Computed values

Fe$_2$PI (P3m1), constrained to the Mn$_2$PI lattice / DFT-LDA / DOS within ~0.2 eV of E$_F$: 1.232 states/eV per atom / mean Fermi speed: 1.239 10⁵ m/s / spin polarisation of the electronic states near the Fermi level: -30.84 % / largest on-site spin moment: 2.793 μ_B
V$_5$B$_2$Si T2 phase, -1% (001) biaxial strain / GGA-PBEsol / DOS within ~0.4 eV of E$_F$: 0.466 states/eV per atom / strain energy: 3.865 meV atom⁻¹ / average of the two in-plane principal stresses (tension taken as positive): -5.580 GPa